| Crystal | System | Method | Remark | (+1/-1) charge transition level above the VBM of monolayer MoS2 [eV] |
|---|---|---|---|---|
| H_i near the a-Al2O3/1L-MoS2 interface | 1.0 Å inside a-Al2O3 from interface 1, coordinated by 1 O (q = +1) or 1 S (q = -1) | TASK | one site in one model; one charge is only metastable; not converged with the cell's size; its depth differs with its charge; the same calculation in HSE06 missed its lab check | 2.71 |